Simulation summary

Q: What does r2SCAN meta-GGA give for tetragonal YPd4Si2 [P4_2/mnm]?
A: The Bader partial charge averaged over Y sites is 1.80 e, the Bader partial charge averaged over Pd sites is -0.64 e and the Bader partial charge averaged over Si sites is 0.38 e.

Task: estimate the r2SCAN meta-GGA result for tetragonal Sc5RhAl4 [P4/mmm].
Answer: Bader partial charge averaged over Sc sites 1.36 e, Bader partial charge averaged over Rh sites -1.88 e and Bader partial charge averaged over Al sites -1.23 e

Q: What does r2SCAN+rVV10 give for orthorhombic SnS (stannous sulfide) [P2_12_12_1]?
A: The Bader partial charge averaged over Sn sites is 1.02 e and the Bader partial charge averaged over S sites is -1.02 e.

Task: estimate the r2SCAN meta-GGA result for Ta3AsP6O24 [R3].
Answer: Bader partial charge averaged over Ta sites 3.18 e, Bader partial charge averaged over As sites 2.03 e, Bader partial charge averaged over P sites 3.91 e and Bader partial charge averaged over O sites -1.46 e

Q: What does r2SCAN+U give for hexagonal Rb3U3Ge2O13 [P-62c]?
A: The Bader partial charge averaged over Rb sites is 0.88 e, the Bader partial charge averaged over U sites is 2.91 e, the Bader partial charge averaged over Ge sites is 2.49 e and the Bader partial charge averaged over O sites is -1.26 e.

Task: estimate the r2SCAN+U result for monoclinic NaPuO(PO4) [C2/c].
Answer: Bader partial charge averaged over Na sites 0.91 e, Bader partial charge averaged over Pu sites 2.54 e, Bader partial charge averaged over P sites 3.87 e and Bader partial charge averaged over O sites -1.46 e

Task: estimate the r2SCAN meta-GGA result for tetragonal WMnNi6 [P4/mmm].
Answer: Bader partial charge averaged over W sites 0.85 e, Bader partial charge averaged over Mn sites 0.71 e and Bader partial charge averaged over Ni sites -0.26 e

Task: estimate the r2SCAN meta-GGA result for CaZnGe2 [P21/m].
Answer: Bader partial charge averaged over Ca sites 1.40 e, Bader partial charge averaged over Zn sites -0.03 e and Bader partial charge averaged over Ge sites -0.69 e

Task: estimate the r2SCAN meta-GGA result for tetragonal Ti4WBi2 [I4/mcm].
Answer: Bader partial charge averaged over Ti sites 1.11 e, Bader partial charge averaged over W sites -1.99 e and Bader partial charge averaged over Bi sites -1.22 e

Q: What does r2SCAN+U give for trigonal K2BaMnV2O8 [P-3m1]?
A: The Bader partial charge averaged over K sites is 0.84 e, the Bader partial charge averaged over Ba sites is 1.67 e, the Bader partial charge averaged over Mn sites is 1.61 e, the Bader partial charge averaged over V sites is 2.23 e and the Bader partial charge averaged over O sites is -1.18 e.

Q: What does r2SCAN meta-GGA give for CsScSn2F8 [P-1]?
A: The Bader partial charge averaged over Cs sites is 0.93 e, the Bader partial charge averaged over Sc sites is 2.26 e, the Bader partial charge averaged over Sn sites is 1.58 e and the Bader partial charge averaged over F sites is -0.79 e.

Q: What does r2SCAN meta-GGA give for orthorhombic Ca3Ni2Ga9 [Immm]?
A: The Bader partial charge averaged over Ca sites is 1.34 e, the Bader partial charge averaged over Ni sites is -0.45 e and the Bader partial charge averaged over Ga sites is -0.35 e.

Q: What does r2SCAN+U give for RbCr3F9 [P6/mmm]?
A: The Bader partial charge averaged over Rb sites is 0.94 e, the Bader partial charge averaged over Cr sites is 1.95 e and the Bader partial charge averaged over F sites is -0.76 e.

Q: What does r2SCAN meta-GGA give for K2SO3 [P-3m1]?
A: The Bader partial charge averaged over K sites is 0.87 e, the Bader partial charge averaged over S sites is 2.57 e and the Bader partial charge averaged over O sites is -1.44 e.

Q: What does r2SCAN meta-GGA give for tetragonal Sr2MgAu3Zn4 [P-4m2]?
A: The Bader partial charge averaged over Sr sites is 1.41 e, the Bader partial charge averaged over Mg sites is 1.43 e, the Bader partial charge averaged over Au sites is -1.28 e and the Bader partial charge averaged over Zn sites is -0.10 e.

Task: estimate the r2SCAN meta-GGA result for TiNi2Cu [Pmmn].
Answer: Bader partial charge averaged over Ti sites 1.44 e, Bader partial charge averaged over Ni sites -0.55 e and Bader partial charge averaged over Cu sites -0.35 e